DFT results

When the band of the C-C stretch of CH3 bonded to C (mixed with the rock of CH3 bonded to C; skeletal bend at S bonded to C and three Co; one mode per cell) at the reacting site after the step EtSH → SEt* + H* (EtSH dissociates at a bond to H) on pristine Co(0001) slab (0.8 nm² cell) is calculated with r²SCAN+rVV10 (remark: such values missed their lab check in r2SCAN+rVV10; the product may have lower forms), the harmonic wavenumber is 1057 cm-1 and the harmonic wavenumber with D in place of H is 899 cm-1. When the N-N pair (NO–NO) in quartz (SiO₂) in P3₂21 (charge -1, spin 1/2, about C1 symmetry, nucleus: Si with 2 N at 1.64 to 1.67 Å and 2 O at 1.65 Å, 1.67 Å from the atom with the most spin) is calculated with hybrid DFT (HSE06) (remark: HSE06, which gave the structure, may spread the hole too far), the net spin on the atom (in its Voronoi cell) is -0.018 electrons, the net s spin on the atom (in its PAW sphere) is -0.005 electrons, the net p spin on the atom (in its PAW sphere) is -0.014 electrons and the net d spin on the atom (in its PAW sphere) is 0.004 electrons. We ran PBEsol on rescaled r²SCAN geometries on the substitutional-interstitial Cl-N pair (Cl on the Cu site) in Cu in Fm3̄m (108-site supercell) (remark: not checked against measurements) and found that its binding energy (of the most stable configuration found, positive if they attract) is 0.273 eV. When a two-atom system of uncharged Fe and Rh in free space (lowest electronic state found, relative to the separate atoms) is calculated with scalar-relativistic MP2 (remark: not checked against measurements; far from CCSD(T), as second order isn't enough), the interaction energy (1.2 Å apart) is 33.17 eV, the interaction energy (1.3 Å apart) is 16.90 eV, the interaction energy (1.4 Å apart) is 7.300 eV and the interaction energy (1.6 Å apart) is 0.840 eV. We ran DFT (PBEsol) on tetragonal (P42/nmc) ZrO2 with Zn on 3.12% of the cation sites and compensating vacancies on 1.56% of the O sites (clamped to the polar phase's (001) plane at 0% biaxial strain, in its own lowest orientation, one quasi-random Zr31ZnO63 cell) (remark: not checked against measurements) and found that its mean optical permittivity is 5.49. When SiHMe3 adsorbed on amorphous Al2O3 with 7.2 OH per nm² (coverage 0.90 per nm², intact) is calculated with ωB97M-V//r²SCAN+rVV10 (remark: not checked against measurements; one small patch, and a learned potential made the glass; the surface is metastable, as it has a lower form), the adsorption energy (negative if bound) is -0.65 eV. When gaseous ZrCp (name: (cyclopentadienyl)zirconium) is calculated with binary-encounter-Bethe (BEB) theory on Hartree-Fock orbitals with an ωB97M-V threshold (remark: not checked against measurements; Hartree-Fock's electronic state may differ from DFT's; a ground state's spin is unsure), the total electron-impact ionization cross section at 8 eV is 1.94 Å², the total electron-impact ionization cross section at 10 eV is 3.57 Å², the total electron-impact ionization cross section at 12 eV is 5.30 Å², the total electron-impact ionization cross section at 15 eV is 7.33 Å², the total electron-impact ionization cross section at 20 eV is 10.6 Å² and the total electron-impact ionization cross section at 30 eV is 14.6 Å². When the gas-phase dissociative ionization e⁻ + AlEt → Al + C2H5⁺ + 2 e⁻ is calculated with CCSD(T)//ωB97X-D3(BJ) (remark: not checked against measurements), the thermochemical threshold energy at 0 K is 10.86 eV. We ran B2GP-PLYP-D3(BJ)//ωB97X-D3(BJ) on the reaction SiFCl(g) → SiF(g) + Cl(g) (remark: not checked against measurements) and found that its bond dissociation energy at 0 K is 4.57 eV. When Al/Ir-terminated IrAl(110) with adsorbed Ir(PF₃) is calculated with rev-vdW-DF2, the shortest bond from adsorbate Ir to surface Al is 2.37 Å, the shortest bond from adsorbate Ir to surface Ir is 2.69 Å, the Ir-P bond length within the adsorbate is 2.18 Å and the F-P bond length within the adsorbate is 1.58 Å. When m-phase Hf₀.₅Zr₀.₅O₂ (P21/c) containing gallium at 9.38% and vanadium at 9.38% of all cations (stress-free, one quasi-random Hf13Zr13Ga3V3O64 cell) is calculated with hybrid DFT (HSE06) (remark: not checked against measurements), the mean optical permittivity is 4.52. We ran r²SCAN ΔSCF on r²SCAN+rVV10 geometries on an F atom (in F5W; bonded to W, and to Hf of the surface; one of 2 alike) of reacted WF6 (split into F5W (on Hf and O) and F (on Hf)) on bare monoclinic-phase HfO₂ (1̄11) substrate (coverage 0.76 per nm²) (remark: its lab check passed, but had no case like this; other products may be lower) and found that its core-level F 1s binding energy (from the vacuum level of the adsorbate-free surface, calibrated to one measured line) is 689.62 eV. We ran r²SCAN+rVV10 on wurtzite AlN ((0001) film at +3% biaxial strain) and found that its mean Bader charge of Al is 2.50 e and its mean Bader charge of N is -2.50 e. When a regular Si atom (as a self-trapping site) near the interface of monoclinic HfO2(001) on amorphous SiO2 (0.6 Å into the amorphous SiO2 from interface 1, at a site bonded to 4 O) is calculated with TASK (remark: one site in one model; the carrier is trapped on other atoms nearby; the same calculation in HSE06 missed its lab check), the transition level above valence band of monoclinic HfO2 (+2/0) is 0.37 eV. When the reaction [C4H7O]* + Ru(tmm)(CO)3 → [C4H7O]Ru(tmm)(CO)2* + CO (Ru(tmm)(CO)3 = tricarbonyl(trimethylenemethane)ruthenium) at a full inhibitor layer of butanal (bound by butanal → C4H7O* + ½ H2; 5.9 per nm²) on clean (110) surface of molybdenum (1.54 nm² cell, gas at 10 Pa) is calculated with transition-state theory on r²SCAN+rVV10 (remark: not checked against measurements; a structure isn't fully relaxed; from a constrained structure, not a true saddle; with estimated vibrations), the log10 of the prefactor of the reaction from the adsorbed state in s⁻¹ (250 °C) is 10.6 and the log10 of the rate constant of the reaction from the adsorbed state in s⁻¹ (250 °C) is -36.0. When the gas-phase reaction [VH4]2 → 2 VH4 is calculated with r²SCAN-D4//PBE0-D3(BJ) (remark: not checked against measurements; a species has a lower, rearranged form), the dissociation enthalpy at 298 K is 268.5 kJ/mol. When Bi on Si's site next to a vacancy of Si in 4H-SiC in P63mc (in the lowest form on its migration path) is calculated with hybrid DFT (HSE06) (remark: a rival form or path lies close; not checked against measurements), the relaxation volume (charge +1, Fermi level at the valence band top) is 1.3 Å³ and the relaxation volume (charge +1, Fermi level at the conduction band bottom) is 1.7 Å³. We ran PBE0-D3(BJ)//ωB97X-D3(BJ) on the gas-phase dissociative electron attachment e⁻ + GeMe2Cl2 → GeMeCl2⁻ + CH3 (remark: not checked against measurements) and found that its thermochemical threshold energy at 0 K is 0.51 eV. We ran B2GP-PLYP-D3(BJ)//ωB97X-D3(BJ) on the gas-phase dissociative ionization e⁻ + SiMe2(NHtBu) → SiMe2 + NHtBu⁺ (rearranged) + 2 e⁻ (remark: not checked against measurements) and found that its thermochemical threshold energy at 0 K is 8.15 eV. We ran hybrid DFT (HSE06) on oxygen vacancy (V_O) in amorphous InGaZnO₄ quenched at 270 K/ps (168-atom sample no. 8, Fermi level at the conduction band minimum, against ½O2) (remark: a learned potential made the glass; not checked against measurements) and found that its formation energy at the most stable site (charge 0) is 2.41 eV. We ran r²SCAN on r²SCAN+rVV10 geometries on Nb in place of Ti at the 180° domain wall on (100) in tetragonal PbTiO3 (with a and b clamped to SrTiO3, charge +1, defect at (0.5, 0.5, 0.5) of the non-polar parent's cell, one defect per 65 Å² of wall, wall moving held flat) (remark: not checked against measurements) and found that its barrier for the same area of wall without the defect is 0.331 eV. When Fe substituting for Sc (FeSc) in ordered Sc₀.₁₂₅Al₀.₈₇₅N in Cm (an ordered alloy) is calculated with DD-RSH-CAM (remark: this method missed its lab check on levels), the emission width at 300 K (hole capture at charge -1) is 0.64 eV. We ran r²SCAN-D4//ωB97X-D3(BJ) on gaseous SiCpH2 (name: (cyclopentadienyl)dihydridosilicon) (remark: not checked against measurements) and found that its vertical ionization energy is 7.59 eV, its adiabatic ionization energy is 6.18 eV, its vertical electron affinity is 0.81 eV, its adiabatic electron affinity (the anion is rearranged) is 1.47 eV and its anion vertical detachment energy (the anion is rearranged) is 2.17 eV. We ran scalar-relativistic Hartree-Fock on a two-atom system of uncharged Zr and Cd in free space (lowest electronic state found, head-on collision, by centre-of-mass energy) (remark: not checked against measurements) and found that its distance of closest approach (at 1 eV) is 2.509 Å, its distance of closest approach (at 3 eV) is 2.207 Å, its distance of closest approach (at 10 eV) is 1.844 Å, its distance of closest approach (at 30 eV) is 1.515 Å, its distance of closest approach (at 100 eV) is 1.186 Å and its distance of closest approach (at 300 eV) is 0.930 Å.